First-principles data

We ran AFQMC on MgH₄O₂Br₂ in C2/m and found that its cohesive energy is 3.494 eV/atom.

When CuAu-ordered CuAlSe2 in P-4m2 is calculated with AFQMC, the cohesive energy is 3.791 eV/atom.

In the lab, Se (P3121) shows a cohesive energy of 223.4 kJ/mol (enthalpy of formation of monatomic gas at 298 K). We ran AFQMC on Se in C2221 and found that its cohesive energy is 2.556 eV/atom.

When SrSnTe2 in Cm is calculated with AFQMC, the cohesive energy is 3.574 eV/atom.